Calculated properties

- orthorhombic Pd₄Hf₃Si₄ (Immm, no. 71): r²SCAN (remark: doubtful: the average over energy may be far from the value at the Fermi level itself, and can even change the other way) density of states within about 0.4 eV of the Fermi level 0.300 states/eV per atom
- orthorhombic Zn₃Pt₅ (Pbam, no. 55), lattice parameters set to Pt₅Al₃ values: r²SCAN density of states within about 0.4 eV of the Fermi level 0.493 states/eV per atom, shear modulus (Hill average) 69.25 GPa, Young's modulus (Hill average) 187.2 GPa, Poisson's ratio (Hill average) 0.352, longitudinal speed of sound in a polycrystal 4.254 km/s, transverse speed of sound in a polycrystal 2.034 km/s
- monoclinic Hf₂S₂SeTe (P2₁/m, no. 11), lattice parameters set to Pt₂S₂SeTe values: LDA density of states within about 0.4 eV of the Fermi level 0.402 states/eV per atom
- trigonal Ni₂Pt₇ (P3̄1m, no. 162), FM state: LDA density of states within about 0.4 eV of the Fermi level 1.537 states/eV per atom, spin polarisation near the Fermi level -22.17 %, largest spin moment on one atom 0.720 μB
- orthorhombic Ir₁₀TiTa (Pmmm, no. 47), (001)-plane biaxial strain: -1%: MS-B86bl density of states within about 0.4 eV of the Fermi level 0.737 states/eV per atom
- AgMnBi (P4/nmm): HSE density of states within about 0.4 eV of the Fermi level 0.161 states/eV per atom, largest spin moment on one atom 4.356 μB
- rhombohedral CuLaN₃ (R3̄m, no. 166), lattice parameters set to LaCuO₃ values: v2-sregTM density of states within about 0.4 eV of the Fermi level 0.694 states/eV per atom
- RbFeCl3 (Pm-3m): GGA-PBEsol (remark: doubtful: the average over energy may be far from the value at the Fermi level itself, and can even change the other way) density of states within about 0.4 eV of the Fermi level 0.834 states/eV per atom
- hexagonal Fe₃W₂As (P6₃/mmc, no. 194), lattice parameters set to W₂Fe₃P values: GGA-PBEsol density of states within about 0.4 eV of the Fermi level 1.239 states/eV per atom, spin polarisation near the Fermi level -24.09 %, largest spin moment on one atom 0.653 μB, magnetocrystalline anisotropy (positive for an easy axis) -0.167 meV/atom, magnetocrystalline anisotropy per volume (positive for an easy axis) -2.296 MJ/m³, orbital moment of the most magnetic element 0.038 μB
- trigonal AlIn₅N₃As₃ (P3m1, no. 156), sheared by +3% between the [0001] and [112̄0] axes: HSE density of states within about 0.4 eV of the Fermi level 0.060 states/eV per atom
- monoclinic RuMoTa₄C₂N₄ (Cm, no. 8), (001)-plane biaxial strain: +0.5%: AM05 density of states within about 0.4 eV of the Fermi level 0.433 states/eV per atom, energy relative to the unstrained cell 0.804 meV/atom, mean in-plane stress, positive in tension 2.300 GPa
- rhombohedral CuAgCo₂ (R3̄m, no. 166), FM configuration: MS-B86bl density of states within about 0.4 eV of the Fermi level 0.598 states/eV per atom, spin polarisation near the Fermi level -50.75 %, largest spin moment on one atom 1.851 μB
- orthorhombic Co₆Mn₅Si (Immm, no. 71): BEEF-vdW density of states within about 0.4 eV of the Fermi level 0.642 states/eV per atom, spin polarisation near the Fermi level 77.60 %, largest spin moment on one atom 2.912 μB
- NpNi2Sn2 (I4/mmm): HLE17 density of states within about 0.4 eV of the Fermi level 1.050 states/eV per atom, largest spin moment on one atom 4.447 μB
- hexagonal GaCu₃CdMg (P6₃mc, no. 186): LDA density of states within about 0.4 eV of the Fermi level 0.202 states/eV per atom
- Ti2Co3Ge (P63/mmc): HSE density of states within about 0.4 eV of the Fermi level 0.602 states/eV per atom